MeSO3H adsorbed on Ru(0001), with a full layer of H in fcc hollows, coverage 0.99 per nm², intact by r2SCAN+rVV10 → shortest nonbonded distance from adsorbate H to surface Ru 2.72 Å, largest change in S-O bond length on adsorption -0.011 Å, largest change in O-H bond length on adsorption 0.010 Å